Formula	Symmetry	Case	Theory	E$_{surf}$ [J/m²]
zirconium aluminum nitride Zr$_5$Al$_3$N	P6$_3$/mcm, No. 193	(21$\bar{3}$2) facet	r²SCAN	1.92
InSbS$_4$	P2/m, No. 10	(010) facet	r²SCAN+rVV10	0.40
CaY5Ag6	Cmmm	(132) surface	r²SCAN	1.01
gallium germanium telluride (GaGeTe)	R$\bar{3}$m, No. 166	(0001) facet	r²SCAN	0.03
praseodymium iridium aluminum silicide PrIrAl$_4$Si$_2$	P4/mmm, No. 123	(001) facet, alternative termination	r²SCAN	1.32
Bi$_3$NaO$_4$I$_2$	Amm2, No. 38	(104) facet	r²SCAN	0.44
Mg-Nb-Rh compound Mg$_5$NbRh$_6$	P$\bar{3}$m1, No. 164	(0001) facet	r²SCAN	1.86
indium gallium antimonide In$_3$GaSb$_4$	P$\bar{4}$3m, No. 215	(210) facet	r²SCAN+rVV10	0.70
Rb6PdGe2	R-3m	(0001) surface	GGA-PBEsol	0.14
zirconium niobium nitride ZrNb$_2$N	P4/nmm, No. 129	(001) facet	r²SCAN	1.82
Ti-W-Tc compound TiWTc$_2$	Fm$\bar{3}$m, No. 225	(111) facet	r²SCAN	3.38
Ag2InGaTe4	I-4	(211) surface	r²SCAN	0.38